First-principles data

Crystal & Symmetry & Method & Remark & Formation enthalpy [eV per atom] \\
\hline
V3Se2 & I4/mmm & PET-MAD-S 1.6 (machine-learned potential) & doubtful: it includes the strain energy of another functional's geometry & -0.67 \\
ordered CaMg$_{0.5}$Cd$_{0.5}$O$_2$ & Cmmm & r2SCAN+D3(BJ)-ATM & - & -2.65 \\
Ge7C9 & P3m1 & r²SCAN & - & 0.65 \\
Au3 Nb1 S2 Se1 Te1 & Cm & GGA-PBEsol & - & -0.33 \\